Simulation summary

Calculations on CoFe4Ge2 (R-3m, no. 166) with r²SCAN yield a largest atomic moment of 2.74 μB, a magnetisation of 1.52 T, a size of the spin polarisation at Fermi level of 32 % and a lead of parallel spins over the best other order of 23 meV per magnetic atom.
Calculations on FeCo4Ni4 (I4/mmm) with r²SCAN yield a largest atomic moment of 3.01 μB, a magnetisation of 1.55 T, a size of the spin polarisation at Fermi level of 74 % and a lead of parallel spins over the best other order of 95 meV per magnetic atom.
With r²SCAN+rVV10, we obtain for Pt2BaO6 (P-31m, no. 162) a largest atomic moment of 0.31 μB, a magnetisation of 0.00 T, a size of the spin polarisation at Fermi level of 0.00 % and a lead of parallel spins over the best other order of -7 meV per magnetic atom.
With r²SCAN+rVV10, we obtain for Gd2ZnBi4 (P-4m2) a largest atomic moment of 7.13 μB, a magnetisation of 0.00 T, a size of the spin polarisation at Fermi level of 0.00 % and a lead of parallel spins over the best other order of -12 meV per magnetic atom.
With r²SCAN, we obtain for FeGdO3 (Pnma, no. 62) (remark: the magnetic order is undecided) a largest atomic moment of 6.85 μB, a magnetisation of 0.00 T and a lead of parallel spins over the best other order of -150 meV per magnetic atom. In the lab, it shows a saturation magnetisation of 0.00942 T (orthoferrite, weak net moment of canted antiferromagnet).
Calculations on V3SnO9 (Cc, no. 9) with r²SCAN+U (remark: the magnetic order is undecided) yield a largest atomic moment of 0.56 μB, a magnetisation of 0.06 T and a lead of parallel spins over the best other order of 1 meV per magnetic atom.
Calculations on Ba3La8AuF32 (P1) with PBE0 (remark: the magnetic order is undecided) yield a largest atomic moment of 0.55 μB and a magnetisation of 0.02 T.
Calculations on Y2C electride (R-3m, no. 166) with r²SCAN yield a largest atomic moment of 0.02 μB, a magnetisation of 0.05 T and a size of the spin polarisation at Fermi level of 5 %.